[r2SCAN] Sr2RuPt3Ge4 [P-4m2], point defect Pt_i (q = 0), simulation box of 30 atoms: electronic DOS in a window of about ±0.4 eV centered on the Fermi energy = 0.367 states/eV per atom
[LDA] NpSb [Fm-3m], Bi substituting for Sb, 1 in 16: electronic DOS in a window of about ±0.4 eV centered on the Fermi energy = 3.747 states/eV per atom, near-EF spin polarization = 94.40 %, total spin magnetic moment of the cell = 62.61 μ_B, largest atomic spin magnetic moment = 3.590 μ_B
[AM05] TiV2WSi2 [Pm]: electronic DOS in a window of about ±0.4 eV centered on the Fermi energy = 0.732 states/eV per atom
[PBEsol] Ca2Pt3AlGe4 [P-4m2], point defect Ge_i (q = 0), simulation box of 30 atoms: electronic DOS in a window of about ±0.4 eV centered on the Fermi energy = 0.361 states/eV per atom
[r2SCAN] Fe3Si [P4/mmm], point defect V_Si (q = 0), simulation box of 32 atoms: electronic DOS in a window of about ±0.4 eV centered on the Fermi energy = 0.721 states/eV per atom, near-EF spin polarization = -27.17 %, total spin magnetic moment of the cell = 53.19 μ_B, largest atomic spin magnetic moment = 2.596 μ_B
[r2SCAN+rVV10] ordered Ni2Ge0.5Si0.5 [P4mm], point defect Pt_Ni (12-fold site), substituted fraction x = 1/16: electronic DOS in a window of about ±0.4 eV centered on the Fermi energy = 0.296 states/eV per atom
[HSE06] NbW3S5Te3 [P3m1]: electronic DOS in a window of about ±0.4 eV centered on the Fermi energy = 0.228 states/eV per atom
[HSE06] ZrPtSe2Te2 [P3m1]: electronic DOS in a window of about ±0.4 eV centered on the Fermi energy = 0.246 states/eV per atom
[HSE06+D3(BJ)] TaWS2Te2 [P-6m2], point defect Nb_Ta, 11.1% Nb doping (remark: doubtful: the cells may differ in a second way, such as a distortion that only some of them made, so their differences needn't come from the stated change): electronic DOS in a window of about ±0.4 eV centered on the Fermi energy = 0.460 states/eV per atom
[r2SCAN] Sc3Ru2In3 [P31m], point defect Ru_Sc (q = 0), simulation box of 24 atoms: electronic DOS in a window of about ±0.4 eV centered on the Fermi energy = 0.690 states/eV per atom
[PBEsol] Sr2Zn2HgAl [P-6m2]: electronic DOS in a window of about ±0.4 eV centered on the Fermi energy = 0.624 states/eV per atom
[r2SCAN] Ti2W2C3 [R3m], point defect V_C (q = 0) (next to 6 W), simulation box of 28 atoms (remark: doubtful: the average over energy may be far from the value at the Fermi level itself, and can even change the other way): electronic DOS in a window of about ±0.4 eV centered on the Fermi energy = 0.366 states/eV per atom
[r2SCAN+D3(BJ)-ATM] Ti6TaAlC4 [P-6m2], point defect H_i (q = 0), simulation box of 48 atoms: electronic DOS in a window of about ±0.4 eV centered on the Fermi energy = 0.433 states/eV per atom
[r2SCAN] PtIn2 [Fm-3m], point defect Ta_Pt, substituted fraction x = 1/8: electronic DOS in a window of about ±0.4 eV centered on the Fermi energy = 0.433 states/eV per atom
[AM05] Y2PTe [P63/mmc]: electronic DOS in a window of about ±0.4 eV centered on the Fermi energy = 0.385 states/eV per atom
[r2SCAN] SrNb5O8 [P4/m]: electronic DOS in a window of about ±0.4 eV centered on the Fermi energy = 0.167 states/eV per atom
[r2SCAN+rVV10] Ti3CoS6 [R-3]: electronic DOS in a window of about ±0.4 eV centered on the Fermi energy = 0.507 states/eV per atom
[HSE03] Hf4FeGa [P4/mcc], Pb substituting for Ga, 1 in 4: electronic DOS in a window of about ±0.4 eV centered on the Fermi energy = 0.723 states/eV per atom
[PBEsol] Zr5NiSb3 [P63/mcm], point defect Co_Ni, 16.7% Co doping: electronic DOS in a window of about ±0.4 eV centered on the Fermi energy = 0.678 states/eV per atom
[PBEsol] Pt5Pd7 [Cm]: electronic DOS in a window of about ±0.4 eV centered on the Fermi energy = 1.602 states/eV per atom
[LDA] Hf2NbC3 [I4/mmm]: electronic DOS in a window of about ±0.4 eV centered on the Fermi energy = 0.247 states/eV per atom
[AM05] La6ZnIn5 [Cmmm]: electronic DOS in a window of about ±0.4 eV centered on the Fermi energy = 0.788 states/eV per atom
[r2SCAN] Fe13Si3 [Pm-3m], point defect Mn_Fe (site 3 of 4), substituted fraction x = 1/26: electronic DOS in a window of about ±0.4 eV centered on the Fermi energy = 0.709 states/eV per atom, near-EF spin polarization = -43.40 %, total spin magnetic moment of the cell = 62.91 μ_B, largest atomic spin magnetic moment = 2.819 μ_B
[HISS+SOC] TaNb2WS8 [Pmm2], point defect Br_S (next to 1 Nb and 2 Ta), substituted fraction x = 1/16: electronic DOS in a window of about ±0.4 eV centered on the Fermi energy = 0.283 states/eV per atom